Computed values

Formula	Case	Functional	Remark	Energy relative to 0.937 rock-salt CaO + 0.063 rock-salt SrO [meV per formula unit]
rock-salt CaO supercell with 1 of its 16 Ca atoms replaced by Sr	at zero stress	PBEsol	not checked against measurements	16.7